Crystal & Space group & Method & Remark & V/N [A^3/atom] \\
\hline
CuAg$_3$O$_2$ & R$\bar{3}$m, #166 & GGA-PBEsol & - & 16.1 \\
CoRu & P4/mmm, #123 & r²SCAN & doubtful & 12.2 \\